1. Rb₃O₄F (100) (No. 139), film 10.1 angstroms in thickness: SevenNet-0 (machine-learned potential) surface energy 0.26 J m⁻²
2. MoSi2-type Cr₂Al, Na_Cr, substitution level 1/18: HSE06 electronic DOS in a window of about ±0.4 eV centered on the Fermi energy 0.449 states/eV per atom
3. TiMo₃S₂Se₆ (No. 8), As_S (next to 3 Mo), substitution level 1/4: BEEF-vdW electronic DOS in a window of about ±0.4 eV centered on the Fermi energy 0.470 states/eV per atom
4. ilmenite-type zinc metasilicate (112̄0), film 4.8 angstroms in thickness: HSE06 average nearest-neighbor distance ⟨dNN⟩ 1.756 Å, slab thickness d between the centres of the outermost atoms 4.172 Å, minimum interatomic distance 1.680 Å
5. Ca₂Sc₂AlZn₇ (No. 6), dopants on mutually distant sites: r2SCAN+rVV10 (remark: doubtful) E_int of the pair (< 0 for attraction) -0.015 eV
6. Ca₄MnCoTa₂O₁₂ (No. 2): PBEsol (remark: doubtful) atomic volume 11.2 Å^3/atom
7. TaNb5P6 (C2), neutral P vacancy (site 2 of 4), 36-atom cell, from the pure elements: PET-OMAD-S (machine-learned potential) energy of formation 4.21 eV
8. TlCuZrSe₃ (110) (No. 63), film 3.7 angstroms in thickness: MACE-MPA-0 (machine-learned potential) surface energy 0.54 J m⁻²
9. MnPtAl (112̄0) (No. 194), film 4.3 angstroms in thickness: r2SCAN E_vac − EF 4.69 eV
10. Sr₂NiZn₃Ga₄ (No. 21): r2SCAN unit-cell parameter a 6.086 Å, length of lattice vector b 6.093 Å, c 10.54 Å
11. Pb₄SnS₄Te (112̄0) (No. 160), film 8.5 angstroms in thickness: HSE03 (remark: doubtful: the cells may differ in a second way, such as a distortion that only some of them made, so their differences needn't come from the stated change) calculated bandgap energy 1.46 eV
12. Pb₆S₂Se₃Te (No. 6), Ge_Pb (site 5 of 6), substitution level 1/12: GW (G₀W₀@r2SCAN) calculated largest energy gap near the Fermi level 0.881 eV, calculated occupied-unoccupied gap 0.881 eV